Q: What does r2SCAN+U+rVV10 give for Na3Tl3MnBr8 (sodium thallium manganese bromide) (R-3m)?
A: The cell volume per atom is 31 Å^3/atom.

Task: estimate the DFT-r2SCAN result for the Y-Au-Al compound YAu3Al7 (R-3c).
Answer: cell volume per atom 18 Å^3/atom